r2SCAN gives Cd2PCl (I-42d) an ion-clamped dielectric constant (r²SCAN) of 5.63.
r2SCAN gives As1 Nb1 O4 (No. 33) an ion-clamped dielectric constant (r²SCAN) of 5.11.
r2SCAN gives Au1 Cu2 Ta1 Te4 (No. 28) an ion-clamped dielectric constant (r²SCAN) of 9.19.
r2SCAN predicts that CuGaTeS (Cc) has an ion-clamped dielectric constant (r²SCAN) of 9.73.
r2SCAN gives rhombohedral YOF (R-3m) an ion-clamped dielectric constant (r²SCAN) of 3.24.
r2SCAN gives PtZrO4 (Cmmm) an ion-clamped dielectric constant (r²SCAN) of 6.48.
r2SCAN predicts that Al4 C1 N4 Zr1 (No. 160) has an ion-clamped dielectric constant (r²SCAN) of 6.45.
r2SCAN gives Al18 Fe8 Si5 (No. 148) an ion-clamped dielectric constant (r²SCAN) of 32.24.
r2SCAN predicts that LuOF (F-43m) has an ion-clamped dielectric constant (r²SCAN) of 3.38.
r2SCAN predicts that Ag2 Be1 Si1 Te4 (No. 82) has an ion-clamped dielectric constant (r²SCAN) of 9.06.
r2SCAN predicts that Cs2ScRe(CN)6 (Fm-3m) has an ion-clamped dielectric constant (r²SCAN) of 4.28.
r2SCAN gives Be1 Cd1 P4 Si2 (No. 82) an ion-clamped dielectric constant (r²SCAN) of 9.38.